DFT results

Within GGA-PBE, O substituting for N in a sheet of BN (1 in 16) is found to have a computed maximum gap around the Fermi energy of 4.466 eV and a computed occupied-unoccupied gap of 0.000 eV. rutile GeO$_{2}$(001) surface in P4$_{2}$/mnm (8.7 Å slab) was studied in PBE0@PBE, where its CBM depth below vacuum equals 5.79 eV.